First-principles data

[DFT (PBEsol)] VGe2Sb (R3m), +3.6% biaxial strain in the (0001) plane, other dimensions held: N(E) within ~0.2 eV of E_F = 0.849 states/eV per atom, Fermi-surface average of v_F = 2.387 10⁵ m/s, elastic strain energy = 21.40 meV per atom, average in-plane normal stress (+ tensile, − compressive) = 4.489 GPa
[GFN1-xTB (tight binding)] LiTi₃S₆ (P3̄m1), biaxial ε_∥ = +1%, (0001) plane (remark: doubtful: it relaxed to a cell whose proportions differ from the given one's by over 8%): N(E) within ~0.2 eV of E_F = 1.176 states/eV per atom, elastic strain energy = 1.346 meV per atom, average in-plane normal stress (+ tensile, − compressive) = 1.130 GPa
[DFT (PBEsol)] Nb₂C (P3̄m1), biaxial ε_∥ = +2.4%, (0001) plane: N(E) within ~0.2 eV of E_F = 0.540 states/eV per atom, elastic strain energy = 22.86 meV per atom, average in-plane normal stress (+ tensile, − compressive) = 10.79 GPa
[DFT (PBE)] InGaCuO₄ (R3m), under uniaxial strain of +0.75% in the [112̄0] direction: N(E) within ~0.2 eV of E_F = 0.290 states/eV per atom, spin polarization around the Fermi energy = -89.08 %, max. atomic spin moment m_s = 0.617 μB, elastic strain energy = 0.124 meV per atom, axial stress under uniaxial loading (tensile positive) = 0.607 GPa
[DFT (PBE)] TiNbN₂ (I4₁/amd): N(E) within ~0.2 eV of E_F = 0.470 states/eV per atom, relative energy vs. the P2/m polymorph = 4.28 meV per atom
[DFT (PBE)] Zr₄AlSiC₂ (Pm), pressure: 20 GPa: N(E) within ~0.2 eV of E_F = 0.277 states/eV per atom
[LDA (VWN)] NbTaC₂ (R3̄m): N(E) within ~0.2 eV of E_F = 0.337 states/eV per atom, Fermi-surface average of v_F = 7.476 10⁵ m/s
[DFT (PBE)] NiSiAs (F4̄3m): N(E) within ~0.2 eV of E_F = 0.543 states/eV per atom, Fermi-surface average of v_F = 6.294 10⁵ m/s